Simulation summary

Formula; System; Method; Remark; Result
Cl substituting for Si at the (211) twin boundary in C11b MoSi2; substituting for Si 3.4 Å from the boundary plane, one solute atom per 0.85 nm²; r2SCAN; not checked against measurements; segregation energy relative to a substitutional site in bulk MoSi₂ (negative = favorable segregation) 0.12 eV
S substituting for Si at the coincidence interface of tetragonal MoSi2(110) with N-terminated TiN(111); one solute atom per 0.71 nm², matched at 4:9 surface cells, rotated by 0.1°, TiN strained by 0.9% and 0.6%; r2SCAN; "not checked against measurements; an idealized interface, with no sites tried inside the TiN"; minimum segregation energy over all sites, relative to a substitutional site in bulk MoSi₂ (negative if bound) -1.77 eV
C substituting for Si at the coincidence interface of tetragonal MoSi2(110) with β-Si3N4(0001); substituting for Si 1.4 Å from the interface plane, one solute atom per 0.53 nm², matched at 3:1 surface cells, rotated by 29.9°, Si₃N₄ strained by 3.1% and 2.8%; r2SCAN; "not checked against measurements; an idealized interface, with no sites tried inside the Si3N4; the solute relaxes over 1 Å off that site"; segregation energy relative to a substitutional site in bulk MoSi₂ (negative = favorable segregation) -2.59 eV
chlorine on Si sites in the tetragonal MoSi₂(110) / Ta-terminated WC-type TaN(0001) coincidence interface; substituting for Si 0.2 Å from the interface plane, one solute atom per 0.71 nm², matched at 4:9 surface cells, rotated by 0.1°, TaN strained by 2.8% and 2.5%; r2SCAN; "not checked against measurements; an idealized interface, with no sites tried inside the TaN"; segregation energy relative to a substitutional site in bulk MoSi₂ (negative = favorable segregation) -1.44 eV
As substituting for Si at the coincidence interface of tetragonal MoSi2(110) with Si-terminated 3C-SiC(111); Γ = 1/0.71 atoms/nm², 4:9 interface supercell, twisted by 0.1°, SiC lattice strained -2% and -2.3%; RPBE; "not checked against measurements; an idealized interface, with no sites tried inside the SiC"; minimum segregation energy over all sites, relative to a substitutional site in bulk MoSi₂ (negative if bound) -0.76 eV